Computed values

Q: What does DFT (r2SCAN) give for Ba2Si3Ge (space group C222)?
A: The DOS near E_F (about ±0.4 eV) is 0.311 states/eV per atom.

Task: estimate the DFT (LDA) result for HfTaN (space group Pmn21) (42% unlike-species pairs, Pmn21 ordering).
Answer: DOS near E_F (about ±0.4 eV) 0.397 states/eV per atom

Q: What does GFN1-xTB (tight binding) give for NbMo3S8 (space group Imm2) (uniaxially strained by -1.6% along [100])?
A: The DOS near E_F (about ±0.4 eV) is 0.307 states/eV per atom, the E_strain is 1.696 meV per atom and the uniaxial stress (+ tensile, − compressive) is -2.216 GPa.

Q: What does DFT (PBE) give for TiVS4 (space group P-3m1)?
A: The DOS near E_F (about ±0.4 eV) is 0.427 states/eV per atom, the spin polarisation near the Fermi level is 19.62 % and the maximum spin magnetic moment on a single atom is 0.773 μB.

Q: What does DFT (LDA) give for Y3Pt4 (space group R-3)?
A: The DOS near E_F (about ±0.4 eV) is 0.426 states/eV per atom.

Task: estimate the revPBE result for CoAgNi (space group P3m1) (remark: doubtful).
Answer: DOS near E_F (about ±0.4 eV) 1.082 states/eV per atom and maximum spin magnetic moment on a single atom 1.779 μB

Q: What does DFT (LDA) give for Ti3WSi8 (space group Amm2)?
A: The DOS near E_F (about ±0.4 eV) is 0.487 states/eV per atom.

Q: What does DFT (PBE) give for CaHfAl5Sb5 (space group Cm) (+1% (010) biaxial strain, out-of-plane dimension fixed)?
A: The DOS near E_F (about ±0.4 eV) is 0.426 states/eV per atom.

Q: What does revPBE give for Ta5As6 (space group P63/mcm)?
A: The DOS near E_F (about ±0.4 eV) is 0.484 states/eV per atom.

Task: estimate the DFT (LDA) result for TaIr2WO8 (space group Cmm2).
Answer: DOS near E_F (about ±0.4 eV) 0.296 states/eV per atom

Task: estimate the DFT (PBEsol) result for Ti3Mo3Si5 (space group Cm) (at 6 GPa).
Answer: DOS near E_F (about ±0.4 eV) 0.650 states/eV per atom

Q: What does WC give for Sb4P3I3 (space group Pm) (pressure: 3 GPa)?
A: The DOS near E_F (about ±0.4 eV) is 0.274 states/eV per atom.